According to RPBE//rev-vdW-DF2, SiHI$_{2}$(ads) → SiHI(ads) + I(ads) on hexagonal MoSi$_{2}$(10$\bar{1}$1) (Si termination) (remark: not checked against measurements; the surface itself rearranges; an adsorbate has partly split) has a reaction energy (each species adsorbed separately) of -0.60 eV.

According to optB88-vdW//r2SCAN+rVV10, the reaction O-H* + Ru(tmm)(CO)3 → O-Ru(CO)3(tmm·H)* (Ru(tmm)(CO)3 = tricarbonyl(trimethylenemethane)ruthenium) at a full inhibitor layer of (tert-butyl)(dimethylamino)dimethylsilane (bound by SiMe2(tBu)(NMe2) + H* → SiC6H15* + C2H7N; 2.1 per nm²), less one molecule per cell, on amorphous SiO$_{2}$ film surface with an areal OH density of 4.1/nm² (1.45 nm² supercell) (remark: not checked against measurements; one patch of a glass that a learned potential made; the slab has a lower form) has a reaction energy (from the separated reactants to the adsorbed products) of -0.68 eV.

According to RPBE//rev-vdW-DF2, the reaction Ta((CH3)3CN)(N(CH3)2)3* + H* → Ta((CH3)3CN)(N(CH3)2)2* + HN(CH3)2* on N-terminated ε-TaN(10-11) (remark: this method puts whole depositions too far uphill) has a reaction energy (each species adsorbed separately) of -1.11 eV.

According to RPBE//r2SCAN+rVV10, the reaction Si2H5* + H* → SiH2* + SiH4(g) (elimination from an adsorbed fragment; the group's SiH3 leaves with the other site's H, and its Si atom bonds to that site) at two bonded surface atoms (Si-Si2H5 and Si-H) on otherwise H-terminated Si(110) (1.25 nm² supercell) (remark: not checked against measurements) has a reaction energy (to the separated products) of 1.27 eV, a reaction energy (to the adsorbed products, before desorption) of 1.34 eV and a desorption energy of the gaseous product of -0.07 eV.

At the optB88-vdW//r2SCAN+rVV10 level, the reaction AlMe3 → C3H8Al* + H* (by C-H scission; AlMe3 = trimethylaluminium) at a full inhibitor layer of acetic acid (bound by AcOH → C2H3O2* + ½ H2; 7.6 per nm²), less one molecule per cell, on bare Ru(0001) (1.57 nm² cell) (remark: not checked against measurements; the inhibitors move aside, over an unknown barrier) shows a reaction energy (from the separated reactants to the adsorbed products) of -0.82 eV.

According to RPBE//rev-vdW-DF2, the reaction AlH(CH3)2* → AlH(CH3)* + CH3* on Al/Ni-terminated NiAl(110) precovered with 8.5 CO per nm² (0.94 nm² cell) (remark: this method puts whole depositions too far uphill; the layer rearranges into a higher form than its reference, and a lower one may exist) has a reaction energy (each species adsorbed separately) of 0.67 eV.

At the rev-vdW-DF2 level, the loss of one ligand from Ir(acac)2* to give Ir(acac)* + acac* on Ir(111) (acac: acetylacetonate) (remark: this method puts whole depositions too far uphill) shows a reaction energy (each species adsorbed separately) of -0.17 eV.

At the RPBE//rev-vdW-DF2 level, the reaction Ru(EtCp)2* → Ru(cyclo[C(CHCH3)CHCHCHCH])(EtCp)* + H* on Al-terminated RuAl(100) (remark: this method puts whole depositions too far uphill; a bond is so stretched that an adsorbate may be little more than its pieces) shows a reaction energy (each species adsorbed separately) of -0.08 eV.

According to r2SCAN+rVV10//rev-vdW-DF2, NO* → N* + O* on Si-terminated Mo$_{5}$Si$_{3}$(110) (remark: not checked against measurements) has a reaction energy (each species adsorbed separately) of -2.87 eV.

According to rev-vdW-DF2, dissociation of adsorbed CH$_{2}$CHC into adsorbed CHCHC and an adsorbed H atom on Si-terminated PtSi(011) (axes b < a < c) (remark: not checked against measurements) has a reaction energy (each species adsorbed separately) of 0.47 eV.

At the r2SCAN+rVV10 level, the reaction [C4H7O]* + Ru(tmm)(CO)3 → [C4H7O]Ru(tmm)(CO)2* + CO (Ru(tmm)(CO)3 = tricarbonyl(trimethylenemethane)ruthenium) at a full inhibitor layer of butanal (bound by butanal → C4H7O* + H*; 3.8 per nm²), less one molecule per cell, on pristine C54-TiSi$_{2}$(001) (1.57 nm² supercell) (remark: not checked against measurements; the slab has a lower form) shows a reaction energy (from the separated reactants to the separated products) of 1.30 eV.

According to r2SCAN+rVV10//rev-vdW-DF2, the reaction CH2CH* + O* → C2H2* + OH* on Co(0001) (remark: not checked against measurements) has a reaction energy (each species adsorbed separately) of -0.81 eV.